Calculated properties

HSE06 on r2SCAN geometries gives an O atom (neighbours In at 2.06 Å (which has 5 O), In at 2.07 Å (5 O), In at 2.07 Å (6 O); 2.51 Å from the defect) at an O vacancy (charge 0; the missing O was bonded to 4 In; nearest metals In at 1.9 Å, In at 2.0 Å, In at 2.4 Å, In at 2.5 Å and In at 3.6 Å) in amorphous In2O3 (remark: such values missed their lab check; a learned potential made the glass; it may ionize in a larger cell) a ¹⁷O quadrupolar coupling constant C_Q of 5.97 MHz and a η (EFG) of 0.39.
HSE06 on r2SCAN geometries gives an O atom (bonded to 3 Ga at 1.84 to 1.97 Å) (the higher in coupling of 2 such) in amorphous Ga2O3 (no defects, quench #7) (remark: such values missed their lab check; a learned potential made the glass) a ¹⁷O quadrupolar coupling constant C_Q of 5.88 MHz.
LAK on r2SCAN geometries gives an O atom (bonded to 3 Ga; 3.98 Å from the defect) at interstitial H (charge -1; as a hydroxyl; nearest metals Ga at 2.3 Å, Ga at 2.5 Å, Ga at 2.6 Å, Zn at 2.7 Å and Ga at 2.9 Å) in a-Ga-Zn-O (cation ratio Ga:Zn = 5:1) (remark: such values missed their lab check; a learned potential made the glass; metals trap two of the electrons) a ¹⁷O quadrupolar coupling constant C_Q of 5.80 MHz.
DFT-r2SCAN gives an O atom (bonded to 3 In and 1 Zn; 3.01 Å from the defect) at an O vacancy holding one H (charge -1; as H on metal; the missing O was bonded to 2 In and 1 Ga; nearest metals In at 1.6 Å, In at 2.1 Å, Ga at 2.4 Å, Zn at 3.6 Å and In at 3.9 Å) in amorphous oxide with a metal composition of In:Ga:Zn = 10:1:1 (remark: such values missed their lab check; a learned potential made the glass; it may ionize in a larger cell; metals trap two of the electrons, and in HSE06 such forms are almost never as stable as charge +1) a ¹⁷O quadrupolar coupling constant C_Q of 2.12 MHz and a η (EFG) of 0.85.
HSE06 on r2SCAN geometries predicts that an O atom (bonded to 2 In and 2 Zn; 3.29 Å from the defect) at an O vacancy (charge 0; the missing O was bonded to 2 In and 2 Zn; nearest metals In at 1.7 Å, Zn at 2.1 Å, Zn at 2.4 Å, In at 2.6 Å and Zn at 3.2 Å) in a-In-Zn-O (cation ratio In:Zn = 1:2) (remark: such values missed their lab check; a learned potential made the glass; it may ionize in a larger cell) has a ¹⁷O quadrupolar coupling constant C_Q of 2.09 MHz.
HSE06 on r2SCAN geometries gives an O atom (neighbours Ga at 1.86 Å (which has 4 O), Ga at 1.98 Å (6 O), In at 2.19 Å (6 O); 2.5 Å from the defect) at interstitial H (charge -1; as H on metal; nearest metals In at 1.8 Å, Zn at 2.5 Å, Ga at 2.9 Å, In at 3.1 Å and Ga at 3.1 Å) in amorphous InGaZnO4 (cooled at 3 K/ps) (remark: such values missed their lab check; a learned potential made the glass; usually not the lowest form at this charge; includes a lasting rearrangement of the glass) a ¹⁷O quadrupolar coupling constant C_Q of 5.48 MHz and a η (EFG) of 0.40.
HSE06 on r2SCAN geometries predicts that an O atom (bonded to 2 In and 2 Zn; 3.68 Å from the defect) at an O vacancy with one H 3.5 Å away (charge -1; as H on metal; the missing O was bonded to 1 In and 3 Zn; the metals nearest to the vacant site are Zn at 1.5 Å, Zn at 2.0 Å, Zn at 2.1 Å, In at 2.1 Å and In at 3.5 Å) in a-In-Zn-O (cation ratio In:Zn = 1:3) (remark: such values missed their lab check; a learned potential made the glass; it may ionize in a larger cell; metals trap two of the electrons, and in HSE06 such forms are almost never as stable as charge +1; the sign means little, as η is near 1) has a ¹⁷O quadrupolar coupling constant C_Q of -2.13 MHz.
DFT-r2SCAN gives an O atom (bonded to 2 Ga and 1 Zn; 1.60 Å from the defect) at an O vacancy (charge 0; the missing O was bonded to 3 Ga; nearest metals Ga at 1.4 Å, Ga at 2.2 Å, Ga at 2.8 Å, Zn at 3.3 Å and Ga at 3.3 Å) in a-Ga-Zn-O (cation ratio Ga:Zn = 2:1) (remark: such values missed their lab check; a learned potential made the glass) a ¹⁷O quadrupolar coupling constant C_Q of 5.15 MHz and a η (EFG) of 0.36.
HSE06 on r2SCAN geometries predicts that an O atom (bonded to 1 In and 3 Zn; 3.32 Å from the defect) at an O vacancy holding two H (charge +2; as one H on metal and a hydroxyl; the missing O was bonded to 4 Zn; nearest metals Zn at 1.7 Å, Zn at 2.0 Å, Zn at 2.2 Å, Zn at 2.6 Å and In at 3.1 Å) in a-In-Zn-O (cation ratio In:Zn = 1:5) (remark: such values missed their lab check; a learned potential made the glass; includes a lasting rearrangement of the glass) has a ¹⁷O quadrupolar coupling constant C_Q of -2.83 MHz.
DFT-r2SCAN predicts that an O atom (bonded to 4 Zn; 3.01 Å from the defect) at an O vacancy (charge +2; the missing O was bonded to 1 Ga and 3 Zn; nearest metals Zn at 2.1 Å, Ga at 2.3 Å, Zn at 2.5 Å, Zn at 2.7 Å and Zn at 2.9 Å) in amorphous Ga-Zn oxide (Ga:Zn = 1:2) (remark: such values missed their lab check; a learned potential made the glass; includes a lasting rearrangement of the glass) has a ¹⁷O quadrupolar coupling constant C_Q of -1.81 MHz and a η (EFG) of 0.29.
LAK on r2SCAN geometries predicts that an O atom (bonded to 2 In and 2 Zn; 2.95 Å from the defect) at interstitial H (charge -1; as H on metal; nearest metals In at 1.8 Å, In at 1.9 Å, Zn at 2.7 Å, Zn at 3.4 Å and In at 3.4 Å) in amorphous In-Ga-Zn oxide (In:Ga:Zn = 5:1:3) (remark: such values missed their lab check; a learned potential made the glass; usually not the lowest form at this charge; includes a lasting rearrangement of the glass; the sign means little, as η is near 1) has a ¹⁷O quadrupolar coupling constant C_Q of -1.68 MHz.
HSE06 on r2SCAN geometries gives an O atom (bonded to 3 In; 2.58 Å from the defect) at an O vacancy holding one H (charge +1; as H on metal; the missing O was bonded to 4 In; nearest metals In at 1.9 Å, In at 2.1 Å, In at 2.4 Å, In at 2.6 Å and In at 3.3 Å) in a-In-Zn-O (cation ratio In:Zn = 2:1) (remark: such values missed their lab check; a learned potential made the glass) a ¹⁷O quadrupolar coupling constant C_Q of 4.88 MHz.
DFT-r2SCAN predicts that an O atom (bonded to 2 Ga and 2 Zn; 3.35 Å from the defect) at interstitial H (charge +1; as a hydroxyl; nearest metals Ga at 2.4 Å, Zn at 2.4 Å, Ga at 2.7 Å, Ga at 2.7 Å and Zn at 2.9 Å) in amorphous Ga-Zn oxide (Ga:Zn = 1:1) (remark: such values missed their lab check; a learned potential made the glass; includes a lasting rearrangement of the glass) has a ¹⁷O quadrupolar coupling constant C_Q of 4.09 MHz and a η (EFG) of 0.14.
DFT-r2SCAN gives an O atom (bonded to 2 In and 1 Ga; 3.95 Å from the defect) at interstitial H (charge -1; as H on metal; nearest metals Ga at 1.5 Å, In at 2.0 Å, In at 2.8 Å, Ga at 3.1 Å and In at 3.5 Å) in a-In-Ga-O (cation ratio In:Ga = 1:1) (remark: such values missed their lab check; a learned potential made the glass; usually not the lowest form at this charge) a ¹⁷O quadrupolar coupling constant C_Q of -4.51 MHz and a η (EFG) of 0.68.
DFT-r2SCAN gives an O atom (of a hydroxyl; neighbours Ga at 1.90 Å (which has 5 O), Zn at 1.95 Å (4 O), In at 2.65 Å (6 O); H at 1.002 Å; 1.0 Å from the defect) at interstitial H (charge -1; as a hydroxyl; nearest metals Ga at 2.4 Å, Ga at 2.5 Å, Zn at 2.5 Å, In at 2.7 Å and In at 2.7 Å) in amorphous oxide with a metal composition of In:Ga:Zn = 3:2:1 (remark: such values missed their lab check; a learned potential made the glass; it may ionize in a larger cell; metals trap two of the electrons, and in HSE06 such forms are almost never as stable as charge +1) a ¹⁷O quadrupolar coupling constant C_Q of 4.24 MHz and a η (EFG) of 0.46.
HSE06 on r2SCAN geometries predicts that an O atom (bonded to 1 In, 2 Ga and 1 Zn; 2.65 Å from the defect) at an O vacancy holding one H (charge +1; as H on metal; the missing O was bonded to 2 In and 1 Zn; nearest metals In at 2.1 Å, Zn at 2.5 Å, Zn at 2.6 Å, In at 2.7 Å and Zn at 3.2 Å) in amorphous oxide with a metal composition of In:Ga:Zn = 2:1:2 (remark: such values missed their lab check; a learned potential made the glass) has a ¹⁷O quadrupolar coupling constant C_Q of 2.22 MHz.
DFT-r2SCAN predicts that an O atom (bonded to 3 Ga; 3.45 Å from the defect) at an O vacancy holding one H (charge -1; as H on metal; the missing O was bonded to 3 Ga; nearest metals Ga at 1.7 Å, Ga at 1.8 Å, Ga at 2.2 Å, In at 3.2 Å and Ga at 3.4 Å) in a-In-Ga-O (cation ratio In:Ga = 1:5) (remark: such values missed their lab check; a learned potential made the glass; metals trap two of the electrons, and in HSE06 such forms are almost never as stable as charge +1) has a ¹⁷O quadrupolar coupling constant C_Q of 5.94 MHz and a η (EFG) of 0.45.
HSE06 on r2SCAN geometries predicts that an O atom (bonded to 4 In at 2.16 to 2.31 Å) in a-In-Ga-O (cation ratio In:Ga = 2:1) (no defects, quench #3) (remark: such values missed their lab check; a learned potential made the glass) has a ¹⁷O quadrupolar coupling constant C_Q of -2.58 MHz.
HSE06 on r2SCAN geometries gives an O atom (bonded to 1 In and 3 Zn; to 1 In and 2 Zn without the defect; 3.05 Å from the defect) at interstitial H (charge -1; as H on metal; nearest metals Zn at 1.5 Å, Zn at 1.8 Å, Zn at 1.9 Å, Zn at 2.9 Å and Zn at 3.4 Å) in amorphous oxide with a metal composition of In:Ga:Zn = 2:1:3 (remark: such values missed their lab check; a learned potential made the glass; usually not the lowest form at this charge; includes a lasting rearrangement of the glass) a ¹⁷O quadrupolar coupling constant C_Q of 3.34 MHz.
DFT-r2SCAN predicts that an O atom (bonded to 1 In, 1 Ga and 2 Zn; 2.51 Å from the defect) at an O vacancy (charge +2; the missing O was bonded to 1 In, 1 Ga and 2 Zn; nearest metals Zn at 1.9 Å, Zn at 2.2 Å, Ga at 2.4 Å, In at 2.6 Å and Zn at 3.1 Å) in amorphous oxide with a metal composition of In:Ga:Zn = 5:1:6 (remark: such values missed their lab check; a learned potential made the glass; the sign means little, as η is near 1) has a ¹⁷O quadrupolar coupling constant C_Q of -3.55 MHz and a η (EFG) of 0.90.
HSE06 on r2SCAN geometries predicts that an O atom (bonded to 3 In; 3.74 Å from the defect) at an O vacancy (charge +2; the missing O was bonded to 1 In and 2 Zn; nearest metals Zn at 2.0 Å, Zn at 2.1 Å, In at 2.3 Å, Zn at 3.2 Å and In at 3.6 Å) in a-In-Zn-O (cation ratio In:Zn = 5:1) (remark: such values missed their lab check; a learned potential made the glass) has a ¹⁷O quadrupolar coupling constant C_Q of 4.54 MHz.
DFT-r2SCAN predicts that an O atom (bonded to 2 In, 1 Ga and 1 Zn at 1.88 to 2.61 Å) in amorphous oxide with a metal composition of In:Ga:Zn = 1:1:2 (no defects, quench #8) (remark: such values missed their lab check; a learned potential made the glass) has a ¹⁷O quadrupolar coupling constant C_Q of 3.07 MHz and a η (EFG) of 0.16.
LAK on r2SCAN geometries predicts that an O atom (bonded to 1 Ga and 2 Zn; 3.26 Å from the defect) at interstitial H (charge -1; as H on metal; nearest metals Zn at 1.6 Å, Zn at 1.7 Å, Zn at 2.5 Å, Zn at 3.0 Å and Ga at 3.0 Å) in a-Ga-Zn-O (cation ratio Ga:Zn = 1:5) (remark: such values missed their lab check; a learned potential made the glass; usually not the lowest form at this charge; includes a lasting rearrangement of the glass) has a ¹⁷O quadrupolar coupling constant C_Q of 4.07 MHz.
HSE06 on r2SCAN geometries gives an O atom (bonded to 1 In and 2 Zn at 1.91 to 2.11 Å) in a-In-Zn-O (cation ratio In:Zn = 1:1) (no defects, quench #5) (remark: such values missed their lab check; a learned potential made the glass) a ¹⁷O quadrupolar coupling constant C_Q of 4.64 MHz.
DFT-r2SCAN predicts that an O atom (bonded to 1 In and 2 Ga; 2.88 Å from the defect) at an O vacancy holding two H (charge 0; as two H on metals; the missing O was bonded to 1 In and 2 Ga; nearest metals Ga at 2.0 Å, In at 2.1 Å, Ga at 2.5 Å, In at 3.0 Å and Ga at 3.4 Å) in amorphous oxide with a metal composition of In:Ga:Zn = 2:3:1 (remark: such values missed their lab check; a learned potential made the glass) has a ¹⁷O quadrupolar coupling constant C_Q of 4.57 MHz and a η (EFG) of 0.45.
HSE06 on r2SCAN geometries gives an O atom (bonded to 3 Ga; 2.51 Å from the defect) at an O vacancy holding two H (charge 0; as two H on metals; the missing O was bonded to 1 In, 1 Ga and 1 Zn; nearest metals Zn at 2.1 Å, Ga at 2.2 Å, In at 2.6 Å, Ga at 2.8 Å and Zn at 3.1 Å) in amorphous oxide with a metal composition of In:Ga:Zn = 1:4:1 (remark: such values missed their lab check; a learned potential made the glass) a ¹⁷O quadrupolar coupling constant C_Q of 4.57 MHz.
DFT-r2SCAN predicts that an O atom (bonded to 2 In, 1 Ga and 1 Zn; 2.62 Å from the defect) at an O vacancy (charge +2; the missing O was bonded to 2 In and 2 Zn; nearest metals Zn at 2.2 Å, In at 2.5 Å, Zn at 2.6 Å, In at 2.7 Å and Zn at 3.6 Å) in amorphous In-Ga-Zn oxide (In:Ga:Zn = 3:1:1) (remark: such values missed their lab check; a learned potential made the glass) has a ¹⁷O quadrupolar coupling constant C_Q of 3.96 MHz and a η (EFG) of 0.53.
LAK on r2SCAN geometries gives an O atom (bonded to 2 In and 2 Zn; 3.82 Å from the defect) at interstitial H (charge +1; as a hydroxyl; nearest metals Ga at 2.4 Å, Ga at 2.5 Å, Ga at 2.5 Å, Zn at 2.6 Å and In at 3.1 Å) in amorphous oxide with a metal composition of In:Ga:Zn = 1:3:2 (remark: such values missed their lab check; a learned potential made the glass) a ¹⁷O quadrupolar coupling constant C_Q of -1.99 MHz.
HSE06 on r2SCAN geometries predicts that an O atom (bonded to 3 In; to 3 In and 1 Ga without the defect; 3.03 Å from the defect) at an O vacancy with one H 3.2 Å away (charge -1; as H on metal; the missing O was bonded to 2 In, 1 Ga and 1 Zn; the metals nearest to the vacant site are Ga at 1.5 Å, In at 1.9 Å, In at 2.1 Å, Ga at 3.7 Å and In at 3.8 Å) in amorphous oxide with a metal composition of In:Ga:Zn = 4:1:1 (remark: such values missed their lab check; a learned potential made the glass; it may ionize in a larger cell; metals trap two of the electrons, and in HSE06 such forms are almost never as stable as charge +1; includes a lasting rearrangement of the glass) has a ¹⁷O quadrupolar coupling constant C_Q of -5.52 MHz.
DFT-r2SCAN gives an O atom (bonded to 1 In, 2 Ga and 1 Zn; 3.82 Å from the defect) at an O vacancy holding one H (charge -1; as H on metal; the missing O was bonded to 1 In and 2 Ga; nearest metals Ga at 1.9 Å, Ga at 2.0 Å, In at 2.3 Å, In at 3.0 Å and Zn at 3.5 Å) in amorphous oxide with a metal composition of In:Ga:Zn = 2:1:1 (remark: such values missed their lab check; a learned potential made the glass; it may ionize in a larger cell; metals trap two of the electrons, and in HSE06 such forms are almost never as stable as charge +1) a ¹⁷O quadrupolar coupling constant C_Q of -2.60 MHz and a η (EFG) of 0.59.